With DFT (r2SCAN), we obtain for the (0001) face of K2 Mo2 Nb4 O17 (P-3m1) a surface energy γ of 0.24 J/m².
With DFT (r2SCAN), we obtain for the (101) surface of Rb2CaSiO4 (I-4) (remark: perhaps lowered by a distortion) a surface energy γ of 0.61 J/m².
With DFT (r2SCAN), we obtain for the (110) face of Cu5 Mn1 Se4 (Imma) a surface energy γ of 0.40 J/m².
With DFT (r2SCAN), we obtain for the (120) face of Cu1 Mn1 S2 (Pna2₁) a surface energy γ of 0.49 J/m².
Calculations on the (0001) surface of Hf7N7Te3 (P-6m2) with DFT (PBEsol) yield a surface energy γ of 0.65 J/m².
Calculations on the (201) face of Cu1 Sc2 Si2 (P4/mbm) with DFT (r2SCAN) yield a surface energy γ of 1.38 J/m².
With r2SCAN+rVV10, we obtain for the (40-1) face of I1 Sb1 (C2/m) a surface energy γ of 0.16 J/m².
Calculations on the (112) face of Cd1 Te2 Zn1 (P-4m2) with DFT (r2SCAN) yield a surface energy γ of 0.28 J/m².